DFT results

When an unsupported 6-cation-layer slab model of the brookite TiO2 (001) surface (top and bottom surfaces each with 1 NH3 added per 50 Å², Miller indices of the 9.2 × 5.4 × 5.1 Å cell) is calculated with r²SCAN+rVV10 (remark: not checked against measurements), the surface stress along the cell's 5.44 Å edge (positive if tensile) is 1.45 N/m, the surface stress perpendicular to the cell's 5.44 Å edge (positive if tensile) is 0.45 N/m and the magnitude of the shear surface stress along the cell's 5.44 Å edge is 0.90 N/m.